{"compound": "NbMnSi", "space_group": "P4/nmm, no. 129", "method": "r2SCAN meta-GGA", "minimum manganese–silicon bond distance d_min [angstrom]": 2.41, "minimum niobium–silicon bond distance d_min [angstrom]": 2.63}